[DFT-PBEsol] Bi₂S₂Te (I4/mmm, tetragonal): formation energy = -0.15 eV per atom
[PET-OMAD-S+D3(BJ) (machine-learned potential)] BaSrCa4P2Bi2 (I4mm): formation energy = -0.98 eV per atom
[DFT-PBEsol] dicopper oxide (P4₂/mnm, tetragonal): formation energy = -0.20 eV per atom [measured: Cu2O (Pn-3m): formation enthalpy -167.4 kJ/mol (298 K)]
[r²SCAN-L] Ni₄RhHf₅ (P4/mmm, tetragonal) (remark: doubtful: it includes the strain energy of another functional's geometry): formation energy = -0.49 eV per atom
[BEEF-vdW] GdCu2Ge2 (I4/mmm) (remark: doubtful: it includes the strain energy of another functional's geometry): formation energy = -0.45 eV per atom
[DFT (LDA)] Ti2IrSi2 (P4/mbm): formation energy = -0.98 eV per atom
[DFT-r2SCAN] ordered Ga₀.₅In₀.₅P₀.₆₂₅As₀.₃₇₅ (Pmm2, orthorhombic): formation energy = -0.41 eV per atom
[DFT-r2SCAN] ordered CaS₀.₈Se₀.₂ (C2/m, monoclinic): formation energy = -2.43 eV per atom
[rSCAN] Ni₃CoSi₂ (P6̄m2, hexagonal) (remark: doubtful: it includes the strain energy of another functional's geometry): formation energy = -0.42 eV per atom
[DFT-PBEsol] Ga₃Ir₃NbTa₂ (Amm2, orthorhombic): formation energy = -0.57 eV per atom
[WC] LaY2O4I (P4/mmm) (remark: doubtful: it includes the strain energy of another functional's geometry): formation energy = -3.24 eV per atom
[DFT-PBEsol] SnMo₈ (I4/mmm, tetragonal): formation energy = 0.30 eV per atom
[DFT-r2SCAN] Sn₃Pb₄S₇ (R3m, rhombohedral): formation energy = -0.55 eV per atom
[MACE-MPA-0 (machine-learned potential)] Mo₂TaSe₄Te₂ (P3m1, trigonal) (remark: doubtful: it includes the strain energy of another functional's geometry): formation energy = -0.51 eV per atom
[r²SCAN+rVV10] Sn₂NbS₅Se (P3m1, trigonal): formation energy = -0.73 eV per atom
[MACE-MPA-0 (machine-learned potential)] Al₇Lu₃ (Cmmm, orthorhombic): formation energy = -0.28 eV per atom
[DFT (LDA)] VNa₂CsSe₄ (I4̄2m, tetragonal): formation energy = -0.92 eV per atom
[DFT (LDA)] RuSr₃O₆ (C2/m, monoclinic) (remark: doubtful: it includes the strain energy of another functional's geometry): formation energy = -2.58 eV per atom
[WC] Zr2Co3NiSi4 (C222) (remark: doubtful: it includes the strain energy of another functional's geometry): formation energy = -0.86 eV per atom
[PET-OMat-S+D3(BJ) (machine-learned potential)] AlIrTaLi (F4̄3m, cubic): formation energy = -0.72 eV per atom
[PET-OMat-S (machine-learned potential)] CoMoTiHf (P4mm, tetragonal): formation energy = -0.22 eV per atom
[SevenNet-l3i5 (machine-learned potential)] Ti₂OF₅ (Imm2, orthorhombic): formation energy = -3.39 eV per atom
[DFT-PBEsol] Pb₂GeSe₄ (P2₁/m, monoclinic): formation energy = -0.37 eV per atom
[DFT-PBEsol] HfZrGe2O8 (Cm): formation energy = -2.60 eV per atom